First-principles data

crystal & space group & case & theory & remark & result \\
\hline
Bi2O3 & P21/c & Pb on Bi's site, site 4e at 0.21 0.59 0.07 & r2SCAN with HSE06 band edges & further charges may be stable & transition level (1+/1-) above Ev 0.62 eV; transition level (1+/1-) below Ec 2.71 eV \\
Y5HfN6 & C2/m & - & r2SCAN & - & D(EF) with spin-orbit interaction 0.12 per eV per atom; cohesive energy per atom with spin-orbit coupling (SOC) 6.58 eV atom⁻¹ \\
(11-1)-oriented GdCu2O4 surface & C2/c & outermost layer O, subsurface O and 3 Cu and, on the other side, outermost layer O, subsurface GdO & r2SCAN & - & average surface energy 1.52 J m⁻²; isotropic part of the mean tensile surface stress 0.8 N/m \\
Rb2ZnH4 & Pnma & substitutional copper on the zinc site (Cu_Zn), reservoirs: phases into which the host would decompose & r2SCAN with HSE06 band edges & - & energy of defect formation with the Fermi level at the gap centre 1.80 eV \\
YPd5Al2 & I4/mmm & dilute solid solution of molybdenum & r2SCAN & it replaces Y; with a chemical potential of -2.23 eV for the replaced atom & heat of solution ΔH_sol from the pure element 1.84 eV \\
Lu2WO6 & P2/c & substitutional fluorine on the oxygen site (F_O), Wyckoff position 4g (0.01, 0.14, 0.89), chemical potential limit giving the lowest defect formation energy & r2SCAN with HSE06 band edges & further charges may be stable & energy of defect formation with the Fermi level at the gap centre -0.54 eV \\
(015)-oriented Fe3Ni2 surface & Immm & outermost layer Fe3Ni2, subsurface Fe3Ni2 & r2SCAN & - & mean in-plane tensile surface stress 2.1 N/m \\
(10-1)-oriented CsTi2Cl7 surface & P2_1/m & outermost layer Cl, subsurface 2 Cl, from the bulk band edges & r2SCAN+U+rVV10 & - & E_vac − E_VBM 6.26 eV \\
wurtzite GaN & - & complex of substitutional carbon on the nitrogen site and substitutional lithium on the gallium site (C_N–Li_Ga) & HSE06 & C_N–Li_Ga(+3) can rearrange into a lower defect; C_N–Li_Ga can rearrange into a lower defect & total spin moment for q = +3 0 μB \\
(001)-oriented SrTi4O8 surface & C2/m & outermost layer half a plane of Sr, subsurface 4 O & r2SCAN+U & The ionisation energy lies outside the usual range, so it may be wrong & theoretical band gap at the surface 0.59 eV \\
(101)-oriented SrPdSnGe2 surface & I4mm & outermost layer Sr, subsurface Ge and, on the other side, outermost layer Ge, subsurface Sn & r2SCAN & - & average surface energy 0.86 J m⁻²; isotropic part of the mean tensile surface stress 1.1 N/m \\
Ag3SbSe2S2 & C2 & - & r2SCAN+rVV10 with HSE06 band edges & - & EC − EF at the n-type dopability limit 0.02 eV \\
Tl2HfSe3 & P21/m & interstitial Se & r2SCAN+rVV10 with HSE06 band edges & further charges may be stable & zero-phonon energy for electron capture at a centre of charge -1 0.54 eV; Franck–Condon shift for electron capture at charge -1 0.53 eV; mean phonon energy Eph for capture of an electron by the -1 charge state 15 meV; lower bound on the HR factor for electron capture at charge -1 36.1; classical ΔEb for nonradiative electron capture at charge -1 0.00 eV \\
CaGe4O9 & C2 & substitutional nitrogen on the oxygen site (N_O), on the 2a site, fractional coordinates 0, 0.23, 0 & r2SCAN with HSE06 band edges & - & acceptor level (0/1-) above Ev 2.50 eV; acceptor level (0/1-) below Ec 2.66 eV \\
LaY7O12 & C2/c & oxygen vacancy (V_O), on the 8f position with (x, y, z) = (0.13, 0.36, 0.03) & r2SCAN with HSE06 band edges & - & double acceptor level (1-/2-) above Ev 5.34 eV; double acceptor level (1-/2-) below Ec 0.23 eV \\
RhPb & P6/mmm & (10-11) surface, ending in Pb over RhPb & r2SCAN & - & work function Φ 4.11 eV \\
zinc-blende GaAs & F-43m & O on As's site next to Zn on Ga's site & HSE06 & the host may rearrange around O_As–Zn_Ga(-2); at or just beyond a band edge in HSE06 & transition level (0/2-) above Ev 1.39 eV; transition level (0/2-) below Ec -0.04 eV \\
beta-Si3N4 & P63/m & Ge on Si's site next to O on N's site & r2SCAN & - & lowest energy found at a separation of 3.38 Å relative to the nearest-neighbor pair (charge state +1) 0.08 eV; lowest energy found at a separation of 3.91 Å relative to the nearest-neighbor pair (charge state +1) 0.06 eV \\
Ba3Ge2B6O16 & P-1 & (011) surface, ending in O over O and B, from the bulk band edges & HSE06 & - & E_vac − E_CBM 1.29 eV \\
Ag3VSe3S & R3m & substitutional fluorine on the selenium site (F_Se), under the most favorable growth conditions for the defect & r2SCAN+rVV10 with HSE06 band edges & - & energy of defect formation with the Fermi level at the gap centre 1.58 eV \\
Cu3Ga3SiSe8 & P-4 & substitutional tin on the gallium site (Sn_Ga), on the 2g position, fractional coordinates 0, 0.5, 0.74 & HSE06 & - & donor level (1+/0) above Ev 1.39 eV; donor level (1+/0) below Ec 0.59 eV; acceptor level (0/1-) above Ev 1.64 eV; acceptor level (0/1-) below Ec 0.35 eV \\
(010)-oriented Hg4TeS3 surface & Pmn2_1 & outermost layer Hg2S2, subsurface Hg & r2SCAN+rVV10 & - & mean in-plane tensile surface stress -0.1 N/m \\
(101)-oriented Ga4Sb3As surface & I-42m & outermost layer half a plane of As, subsurface Ga & r2SCAN+rVV10 & - & specific surface energy 0.92 J m⁻² \\
D022 VAl3 & I4/mmm & neutral vanadium vacancy (Vac_V), in the vanadium-rich limit & r2SCAN & - & ΔEf without atomic relaxation 2.27 eV; change in net magnetisation 0.0 μB \\
orthorhombic Bi2Se3 & Pnma & bismuth vacancy (V_Bi), 4c site (0.01, 0.25, 0.17), most favorable growth conditions for this defect & r2SCAN+rVV10 with HSE06 band edges & - & energy of defect formation with the Fermi level at the gap centre 1.04 eV \\
(100)-oriented PSe surface & P2_1/c & outermost layer Se, subsurface 2 P, from the bulk band edges & r2SCAN+rVV10 & - & E_vac − E_CBM 3.62 eV \\
(001)-oriented Fe3Al2Si4 surface & Cmcm & outermost layer half a plane of Si, subsurface Si and, on the other side, outermost layer half a plane of Si, subsurface Al & r2SCAN & - & average surface energy 2.31 J m⁻²; isotropic part of the mean tensile surface stress 2.8 N/m \\
ZnGaAlO4 & Imma & interstitial H, in the growth that favours it most & r2SCAN with HSE06 band edges & - & energy of defect formation with the Fermi level at the gap centre 1.28 eV \\
Nb3Ru5B2 & P4/mbm & (110) surface, ending in B over NbRu2 & r2SCAN & - & work function Φ 4.33 eV \\
ZnAlAsS & R3m & small hole polaron & r2SCAN & no self-trapped carrier was found & self-trapping energy 0.00 eV \\
Bi10Mo3O24 & C2 & antisite molybdenum on the bismuth sublattice (Mo_Bi), 4c site (0.24, 0.48, 0.81), most favorable growth conditions for this defect & r2SCAN with HSE06 band edges & From another starting structure this defect rearranged the whole cell, so a lower form exists, its energies are upper limits, and its levels may be wrong & defect formation energy at the valence band maximum (q = +3) -5.71 eV; defect formation energy at the valence band maximum (q = +2) -3.12 eV; defect formation energy at the valence band maximum (q = +1) -0.02 eV; defect formation energy at the valence band maximum (q = 0) 2.48 eV; defect formation energy at the valence band maximum (q = -1) 5.69 eV; defect formation energy at the valence band maximum (q = -2) 9.12 eV \\
(001)-oriented brannerite-type MnV2O6 surface & - & outermost layer O, subsurface V & r2SCAN+U & - & specific surface energy 0.68 J m⁻² \\